Simulation summary

We ran harmonic transition-state theory on optB88-vdW//rev-vdW-DF2 on the reaction Ni(tmeda)Cl2* → Ni(tmeda)Cl* + Cl* on Ni/Si-terminated NiSi(111) precovered with 3.9 I per nm² (1.54 nm² cell, tmeda: tetramethylethylenediamine) (remark: the same calculation in rev-vdW-DF2 missed its lab check on clean surfaces' barriers; may be too fast, as any rise to the separated fragments isn't counted) and found that its base-10 logarithm of the forward reaction rate constant in s⁻¹ at 200 °C is 8.7, its base-10 logarithm of the forward reaction rate constant in s⁻¹ at 300 °C is 9.4 and its base-10 logarithm of the forward reaction rate constant in s⁻¹ at 400 °C is 9.8.

When the reaction Si-H + HBr → Si-Br + H2 of one molecule with one Si-H bond in hydrogenated a-Si containing 10 atomic percent hydrogen (represented by H₁₂Si₁₀₈) (at one 1.5 Å bond picked as typical, with the attacked Si bonded to H at 1.50, Si at 2.38, Si at 2.39 and Si at 2.41 Å, and the leaving H to 1 Si) is calculated with rev-vdW-DF2 on r2SCAN+rVV10 geometries (remark: barely checked against measurements; a learned potential made the glass; some cells of the glass have a lower form; probably about 0.2 eV too low, to judge by coupled cluster on molecules), the reaction barrier measured from the free molecule and the empty glass is 1.07 eV.

We ran BEEF-vdW on rev-vdW-DF2 geometries on an ordered monolayer of the thiol C12H23F3S (R-SH → RS* + ½ H2, R = 12,12,12-trifluorododecyl) on bare Ni(111) substrate (4.81 molecules per nm², 1 per cell) (remark: not checked against measurements; uncertain by about 0.2 μB) and found that its coating-induced spin moment change of the ferromagnetic slab is -0.4 μB per molecule.

We ran PBEsol on S solute substituting for Ag at the edge dislocation with Burgers vector 1/2⟨110⟩ in Ag (silver) (Fm3̄m, cubic) (Burgers vector 1/2⟨110⟩, line along ⟨112⟩, glide plane (111), one defect per 9.9 Å of line) and found that its shortest interatomic distance to S in the bulk crystal is 2.87 Å and its Löwdin partial charge of S in bulk material is -0.73 e.

We ran r2SCAN on the F–B complex (F_O–B_Mg) in MgO (magnesium oxide) (charge +2, Cs symmetry, local vibrational mode: the 3rd highest of 4, mostly of atoms other than the defect's B and F) and found that its KE(O)/KE(mode) for O at 1.41 Å from defect B (higher ratio of 2 such atoms) is 0.32, its proportion of the vibrational mode's kinetic energy carried by an O neighbour 1.41 Å away from the B of the defect (lesser share of 2 such neighbours) is 0.32, its normalized kinetic energy distribution (KED) weight in the mode for a neighboring O atom 1.40 Å away from the defect's B is 0.29 and its fraction of the mode's kinetic energy localized on the defect's B atom is 0.04.

When single Ca atom on freestanding 1H-MoTe₂ monolayer with one Te vacancy in the top Te layer is calculated with r2SCAN+rVV10 (remark: this method missed its lab check), the depth of the deepest binding site below the free-atom energy (positive if bound) is 4.05 eV, the energy at the penetration transition state, referenced to the free atom is -0.07 eV, the energy relative to bulk Ca at its deepest site is -1.81 eV, the energy relative to bulk Ca at the transition state for passing through is 2.17 eV, the lowest-energy-site energy with respect to an adatom on the pristine monolayer is -2.65 eV and the saddle-point energy for permeation through the sheet, relative to an adatom on the pristine sheet is 1.33 eV.

When vacancy-mediated Re diffusion in MoN (molybdenum mononitride) (Pnma, orthorhombic) (on Mo's site, paired with a vacancy of Mo, axes b < c < a) is calculated with r2SCAN (remark: this method missed its lab check; the perfect host can distort, which makes this less sure), the activation energy of diffusion at a fixed vacancy concentration is 2.50 eV.

We ran PBEsol on r2SCAN+rVV10 geometries on a ferroelectric o-phase (Pca21) Hf₀.₅Zr₀.₅O₂ (001) layer between two grounded C-terminated TiC (111) contacts (8 cation planes thick, ordered alloy, rock-salt TiC strained to fit the film, single domain, polarization counted from cubic fluorite) (remark: not checked against measurements; an electrode reconstructed; an interface reacted) and found that its through-thickness electric field in the film (positive along P, negative against it) is 2.7 MV/cm.

When the etch step *RuO + *F → RuOF(g) (the Ru is an adatom, and takes F from the terrace) on Ru(101̄0) with a terrace F coverage of 4.4 nm⁻² (0.92 nm² cell) is calculated with r2SCAN+rVV10 (remark: not checked against measurements; its electronic state is in doubt; r2SCAN+rVV10's magnetism here may be an artefact; the saddle may be that of another motion), the kinetic barrier is 0.15 eV and the transition-state energy relative to the adsorbed products is 0.18 eV.

When a Si atom (in SiH3; bonded to 3 H, and to Ge of the surface) of the adsorbed product of the step Ge-H* + SiH3(NiPr2) → Ge-SiH3* + HNiPr2 on Ge(100)-(2×1), with one H on each dimer atom (coverage 0.78 per nm²) is calculated with r2SCAN ΔSCF on r2SCAN+rVV10 geometries (remark: not checked against measurements; the product may have lower forms), the Si 2p3/2 core-level shift with respect to gaseous SiH₃(NiPr₂) (its Si bound to 3 H and N) is -1.66 eV, the ΔEIS(Si 2p3/2) vs. Si bonded to 3 H and N in gaseous SiH₃(NiPr₂) is 0.52 eV and the ΔEFS for Si 2p3/2 relative to Si bonded to 3 H and N in gaseous SiH₃(NiPr₂) is -2.18 eV.

We ran rev-vdW-DF2 on the reaction Rh(cod)(Cp)* → Rh(Cp)* + cod* on Rh(111) precovered with 10.2 H per nm² (1.57 nm² cell, cod: 1,5-cyclooctadiene) (remark: DFT didn't follow the whole path) and found that its length of the breaking Rh-C bond in the transition state is 2.22 Å, its rigid-slab imaginary frequency at the first-order saddle point, given as a positive number is 189 cm^-1, its net Bader charge on the adsorbate in the activated complex is 0.33 e and its change in forward activation energy on including zero-point energy is -0.14 eV.

When initially bare rutile SnO2(110), after replacing 0.8 O per nm² by S (1.29 nm² cell) is calculated with r2SCAN+rVV10 (remark: sensitive to the slab's thickness), the number of broken back bonds per cell is 0.

When gaseous VPhCl3 (name: trichloro(phenyl)vanadium) is calculated with G0W0@ωB97X-D3(BJ)//ωB97X-D3(BJ) (remark: not checked against measurements), the binding energy of occupied level 1, counted from the highest, with levels of like energy grouped is 9.3 eV, the binding energy of occupied level 2, counted from the highest, with levels of like energy grouped is 9.7 eV, the binding energy of occupied level 3, counted from the highest, with levels of like energy grouped is 10.8 eV, the binding energy of occupied level 4, counted from the highest, with levels of like energy grouped is 11.4 eV, the binding energy of occupied level 5, counted from the highest, with levels of like energy grouped is 11.9 eV and the binding energy of occupied level 6, counted from the highest, with levels of like energy grouped is 12.0 eV.

When the Mg–C complex (Mg_Zr–C_O) in monoclinic zirconia (P2₁/c, monoclinic) (charge -1, spin 1/2, on the O site with 3 Zr at a mean 2.09 Å, about C1 symmetry, nucleus: O with 1 C at 1.40 Å, 1 Mg at 2.05 Å and 2 Zr at 2.12 to 2.53 Å, 1.4 Å from the atom with the most spin) is calculated with HSE06 (remark: this charge is never the stable one), the integrated p spin density inside the atomic PAW sphere is 0.103 electrons.

We ran LAK with a full core hole on r2SCAN geometries on an O atom (neighbours Ga at 1.89 Å (which has 4 O), Ga at 1.92 Å (5 O), Ga at 2.05 Å (5 O), Ga at 2.07 Å (6 O)) in amorphous InGaZnO4 of low density (5.53 g/cm³) (defect-free, quenched sample 7, 1 eV broadening, energy scale calibrated to ZnO's measured peak) (remark: not checked against measurements; a learned potential made the glass) and found that its O K-edge XAS peak cross-section (1st of 2 peaks) is 1.49 Mb and its O K-edge XAS peak cross-section (peak 2 of 2) is 0.80 Mb.

We ran r2SCAN+rVV10//rev-vdW-DF2 on the reaction Ir(MeCp)(cod)* → Ir(MeCp)* + cod* on Ir(111) precovered with 7.4 O per nm² (1.61 nm² cell, cod: 1,5-cyclooctadiene) (remark: the same calculation in rev-vdW-DF2 missed its lab check on clean surfaces' barriers; DFT didn't follow the whole path; it binds differently on the clean surface; the clean surface's value is doubtful) and found that its TS energy shift, covered minus clean surface, gas-referenced is 0.36 eV.

When a single Pd adatom at an A step (with a square microfacet) of Re(0001) is calculated with transition-state theory on RPBE with r2SCAN+rVV10's prefactor (remark: the same calculation in r2SCAN+rVV10 missed its lab check on barriers; the prefactor is assumed, and may be tenfold off), the exchange-mediated step-descent rate per path, 25 °C is 0.00072 s⁻¹, the exchange-mediated step-descent rate per path, 100 °C is 0.95 s⁻¹, the exchange-mediated step-descent rate per path, 250 °C is 3500 s⁻¹ and the exchange-mediated step-descent rate per path, 400 °C is 330000 s⁻¹.

When an O atom (bonded to 1 Ga and 3 Zn; 3.51 Å from the defect) at interstitial H (charge -1; as H on metal; nearest metals Zn at 1.5 Å, Zn at 1.8 Å, Zn at 1.9 Å, Zn at 2.9 Å and Zn at 3.4 Å) in amorphous In-Ga-Zn-O (In:Ga:Zn = 2:1:3) is calculated with r2SCAN (remark: not checked against measurements; a learned potential made the glass; usually not the lowest form at this charge; includes a lasting rearrangement of the glass; without the cell's charged background, about 0.2 eV higher per unit of positive charge; with the core hole its sign may differ), the initial-state ΔBE(O 1s) vs. the O mean in the defect-free film is 0.12 eV and the O 1s BE shift (initial state only, same atom, defective minus pristine) is 0.11 eV.

When an O atom (bonded to 2 Ga; 2.79 Å from the defect) at an O vacancy holding one H (charge -1; as H on metal; the missing O was bonded to 1 In and 2 Ga; nearest metals In at 1.8 Å, Ga at 2.0 Å, Ga at 2.2 Å, Ga at 3.3 Å and Ga at 3.5 Å) in amorphous In-Ga oxide (In:Ga = 1:5) is calculated with LAK on r2SCAN geometries (remark: such values missed their lab check; a learned potential made the glass; metals trap two of the electrons, and in HSE06 such forms are almost never as stable as charge +1), the ¹⁷O quadrupolar coupling constant C_Q is -5.60 MHz.

We ran RPBE//rev-vdW-DF2 on the reaction Co(CH3N(CH3)CH2CHN(CH3)CH3)* → Co* + CH3N(CH3)CH2CHN(CH3)CH3* on Co/Si-terminated CoSi2(110) (remark: this method puts whole depositions too far uphill) and found that its reaction energy E_rxn, non-interacting separate adsorbates is -0.53 eV.

When interstitial C near the interface of SiO2 on Si(001) (model 2) (1.3 Å into the Si from interface 1, bonded to 3 Si at charge +1, bonded to 3 Si at charge -2) is calculated with HSE06 (remark: one site in one model; one charge is only metastable; its rebonding leaves an atom further out short of a bond; this method missed its lab check), the (-1/-2) charge transition level above the Si VBM is 1.46 eV, the separation of the Si conduction-band bottom from the -1/-2 charge-state transition level, E_CBM − ε is -0.33 eV, the Fermi level above the amorphous SiO₂ VBM at which charge states -1 and -2 have equal formation energy is 5.22 eV and the CTL (-1/-2) depth below the a-SiO₂ CBM is 2.25 eV.

When the sublimation 2 HgI2(s) → Hg2I4(g) (layered structure, space group P42/nmc, 2 formula units per primitive cell) is calculated with rev-vdW-DF2 (remark: this method missed its lab check on differences between like compounds; the volume may be wrong, to judge by measurements), the change in zero-point vibrational energy (ZPVE) upon sublimation is -1.3 kJ mol⁻¹.

We ran ωB97M-V//ωB97X-D3(BJ) on the gas-phase ion-pair formation e⁻ + ScEt2(NH2) → ScEt(NH2)⁺ (rearranged) + C2H5⁻ + e⁻ (remark: not checked against measurements) and found that its thermochemical threshold at 0 K is 8.58 eV.

When the reaction AlH3(N(CH3)3)* → AlH2(N(CH3)3)* + H* on Al-terminated Al3Ti(110) precovered with 17.9 Ti per nm² (1.4 nm² cell) is calculated with rev-vdW-DF2 (remark: the surface itself rearranges; the program warned about an electronic state), the length of the breaking Al-H bond in the transition state is 2.67 Å, the rigid-slab imaginary frequency at the first-order saddle point, given as a positive number is 35 cm^-1, the net Bader charge on the adsorbate in the activated complex is -1.55 e and the change in forward activation energy on including zero-point energy is -0.04 eV.